Q: What does HSE06+D3 give for BaGeAs₂ (I-42d, tetragonal) (temperature: 300)?
A: The four-phonon scattering fraction for heat-carrying phonons at room temperature (BTE, HSE06) is 13.6 % and the phonon mean free path at 50% cumulative lattice thermal conductivity at room temperature (BTE, HSE06) is 6.5 nm.

Task: estimate the r²SCAN result for filled skutterudite PrRu₄P₁₂.
Answer: elastic shear modulus 111 GPa and elastic modulus 275 GPa

Q: What does r2SCAN, for the best-conducting or the mean polarisation give for Ac₂Nb₂O₇ (Fd-3m, cubic)?
A: The lowest plasmon excitation energy (polarization-averaged or polarized along the best-conducting direction) is 1.08 eV.

Task: estimate the r2SCAN+rVV10 result for HgIn2S4 (I-4).
Answer: bulk modulus B0 35 GPa

Task: estimate the Boltzmann transport at a constant relaxation time (r2SCAN's bands fitted to HSE06's, with spin-orbit coupling) result for LiTlS (P4/nmm) (temperature: 900, bands: hse06, doping: 19).
Answer: S (ne = 10¹⁹ cm⁻³, T = 900 K, constant τ) -433 μV K⁻¹, electron inertial (conductivity) effective mass at 900 K for n = 10¹⁹ cm⁻³ 0.37 m0, complexity factor at 900 K under 10¹⁹ cm⁻³ electron doping 4.2, n-type PF_max (900 K, τ = 10 fs) 52.2 μW/(cm K²), doping-optimised n-type power factor along the most favourable axis at 900 K for a 10 fs scattering time 55.6 μW/(cm K²) and ratio of the maximum n-type power factor along the best axis to the worst-axis power factor at the same carrier concentration and 900 K 1.2

Q: What does r2SCAN+rVV10 give for NdHf3S6 (I41/amd)?
A: The crystal density is 6.56 g/cm3 and the DOS at the Fermi level is 0.308 per eV per atom.

Q: What does r²SCAN give for Mg₂Zr₇O₁₆ (P-1, triclinic)?
A: The V/N is 12 Å³ per atom.

Q: What does HSE give for cryolite-type sodium hexafluorochromate(III)?
A: The highest zone-centre vibrational wavenumber from HSE06, excluding the LO shift is 554 cm^-1, the IR intensity of the strongest mode (HSE06) is 410 km/mol per formula unit, the total IR intensity per unit volume (HSE06) is 16.31 km/mol per Å³, the fraction of the total IR intensity in the strongest line (HSE06) is 20 % and the ν (strongest IR line, HSE06) is 508 cm^-1.